DFT results

Compound, Space group, Functional, States at the Fermi level [per eV per atom]
SrMg4Cu, "Pmma, orthorhombic", DFT (r2SCAN), 0.48
Ag2AuSbTe4, "P2/m, monoclinic", r2SCAN+rVV10, 0.35
Rh6PdPt2, "P4_2/mnm, tetragonal", DFT (r2SCAN), 1.59
CrAu14Zn, "Amm2, orthorhombic", DFT (r2SCAN), 0.31
CaLa2YSb4, "P2/m, monoclinic", r2SCAN+rVV10, 0.50
Ag6ThF12, "R-3, rhombohedral", DFT (r2SCAN), 0.54
Ba2MgPt4Zn3, "P-4m2, tetragonal", DFT (r2SCAN), 0.33
Y3Pd4Si4, "Immm, orthorhombic", DFT (r2SCAN), 0.54
Y2SnS, "R3m, rhombohedral", DFT (r2SCAN), 0.55
Ba6Te3SI2, "C2/m, monoclinic", r2SCAN+rVV10, 0.36
YSc2O4, Cmcm, DFT (r2SCAN), 0.14
MgVNi14, "P4/mmm, tetragonal", DFT (r2SCAN), 0.96